Within vdW-DF-C09, an isolated sheet of GeBi2Te4 is found to have an electron affinity (EA) of 4.17 eV.
An isolated sheet of W2MoS6 was studied in DFT-PBE, where its electron affinity (EA) equals 3.90 eV.
Within DFT-PBEsol, an isolated sheet of SrSbSe2Cl is found to have an electron affinity (EA) of 5.10 eV.
An isolated sheet of GeSb2STe3 (+1.6% uniaxial strain along the shortest lattice vector, other dimensions fixed) was studied in DFT-PBEsol (remark: doubtful), where its electron affinity (EA) equals 4.41 eV.